* the reaction HCN* → CH* + N* on Ni/Si-terminated NiSi(111): r2SCAN+rVV10//rev-vdW-DF2 (remark: not checked against measurements) reaction energy for separately adsorbed reactants and products -0.08 eV
* third intermediate in the aqueous cleavage of the Sn-O bond of Sn(OH)3-OSn(OH)3 (a cluster model of SnO2) by HF2⁻, 1 further explicit water, etchant at 1 mol/L, a path on which the metal first binds the new group; at this point: with the bond whole and a new group other than water on the metal: ωB97M-V/SMD//B3LYP-D4 WBI(Sn–O_leaving) 0.42, IAO charge on the central Sn atom 2.03 e, IAO atomic charge on the departing O atom -0.87 e
* [Cu(C3H4N2)(OH)(H2O)3]+ (solvent: water), square pyramidal, doublet, ligand bound by 1 ring N, protonated at ring N; ligand, in any protonation state: pyrazole: ωB97M-V/SMD//B3LYP-D4 with no outer waters Wiberg bond order of the Cu–N(ring) bond 0.25, WBI of the Cu–O(hydroxide) bond 0.34, lowest Cu–H2O bond order (Wiberg) 0.06, largest Cu–O(water) Wiberg bond index 0.15
* Si2W in I4/mmm, #139, Ni-for-Si substitution (Ni_{Si}): r²SCAN (remark: not checked against measurements) ΔEf relative to the most stable Ni site (W-rich limit set by E_f = 0 for a native defect) 0.00 eV, ΔEf relative to the most stable Ni site (Si-rich limit set by E_f = 0 for a native defect) 3.59 eV, relative formation energy of Ni (most stable site = 0) at chemical potentials midway between the two limits 0.00 eV